With r²SCAN, we obtain for rhombohedral F3Li3MoO3 (R3, #146) (pressure: 4.5 GPa) a length of lattice vector a of 4.944 Å, a unit-cell parameter c of 13.60 Å, a density ρ of 3.838 g/cm^3, an avg. NN distance rNN of 1.856 Å, a shortest Mo–neighbor distance in the first coordination shell of 1.741 Å and a longest Mo bond length in the first coordination shell of 1.741 Å.
With HSE, we obtain for triclinic CuF6Sn (P-1, #2) a length of lattice vector a of 5.252 Å, a b of 5.368 Å, a unit-cell parameter c of 5.449 Å, a density ρ of 4.272 g/cm^3, an avg. NN distance rNN of 1.935 Å and a shortest Cu–neighbor distance in the first coordination shell of 1.936 Å.
Calculations on rhombohedral Cd4HgS2Se3 (R3m, #160) with HSE yield a length of lattice vector a of 4.275 Å, a unit-cell parameter c of 52.39 Å, a density ρ of 5.714 g/cm^3 and an avg. NN distance rNN of 2.595 Å.
With r²SCAN, we obtain for tetragonal BeCd3Te4 (I-42m, #121) a length of lattice vector a of 6.336 Å, a unit-cell parameter c of 12.58 Å, a density ρ of 5.633 g/cm^3 and an avg. NN distance rNN of 2.610 Å.